First-principles data

* tetragonal MgInCrO4 [P4_122]: r2SCAN+U total magnetic moment per atom 0.00 μ_B/atom
* tetragonal Sr2Ag3Al4Sn [P-4m2]: r²SCAN interband part of Im ε(ω) at a photon energy of 0.5 eV 82, interband part of Im ε(ω) at a photon energy of 0.75 eV 54, interband part of Im ε(ω) at a photon energy of 1 eV 20, interband part of Im ε(ω) at a photon energy of 1.25 eV 12, interband part of Im ε(ω) at a photon energy of 1.5 eV 12, interband part of Im ε(ω) at a photon energy of 2 eV 22
* Li4CuNBr2 [Immm]: r²SCAN cell volume per atom 17.2 Å³/atom
* orthorhombic LaRhAl4 [Cmcm]: r²SCAN bulk resistivity times mean free path along the axis where the product is largest 43.8 ×10⁻¹⁶ Ω m²
* Ta2VFe3 [P63/mmc]: r²SCAN G 105 GPa, elastic modulus 268 GPa, transverse contraction ratio 0.28, D_calc 11.7 g/cc, hydrostatic bulk modulus 205 GPa, universal anisotropy index A^U 0.14
* monoclinic Ni2Pt3Cu4 [C2/m]: r²SCAN total magnetic moment per atom 0.21 μ_B/atom
* ZnF2 [Cmce]: HSE06 calculated minimum direct energy gap 6.53 eV, calculated band gap with SOC 6.52 eV; vs measured: ZnF2 (P42/mnm): band gap = 7.0 eV
* monoclinic Li3CeY2Se6 [C2/m]: r²SCAN electron density-of-states effective mass 0.90 m0, 300 K effective density of conduction-band states NC 2.1e+19 cm^-3, gap to the next-higher conduction band in the same spin channel 0.15 eV, exchange splitting between the conduction band minima of the two spin channels 0.07 eV, effective hole mass for density of states calculations 23 m0, VB effective density of states at 300 K 2.8e+21 cm^-3
* tetragonal ordered LaIn0.2Ga0.8 [P4/mmm]: r²SCAN formation energy -0.62 eV atom⁻¹
* tetragonal La4Te7 [P-42m]: r2SCAN+rVV10 La 5d PDOS per atom integrated over occupied states 2.0, La 4f PDOS per atom integrated over occupied states 0.2, DOS-weighted average of E − EF over occupied La 4f states -2.18 eV, Te 5s PDOS per atom integrated over occupied states 1.7, DOS-weighted average of E − EF over occupied Te 5s states -11.30 eV, Te 5p PDOS per atom integrated over occupied states 4.4
* Y2HfAu6 [C2/m]: r²SCAN mean imaginary dielectric constant ε₂ due to interband transitions at wavelengths of 800 to 2500 nm 36
* ScNi6Si6 [P6/mmm]: r²SCAN principal component of the electric field gradient at the scandium site -2.21 ×10²¹ V/m², ηQ(Sc) 0.00, Sc quadrupolar coupling magnitude 11.7 MHz, highest Sc NQR frequency 2.52 MHz, principal component of the electric field gradient at the nickel site -2.43 ×10²¹ V/m², ηQ(Ni) 0.39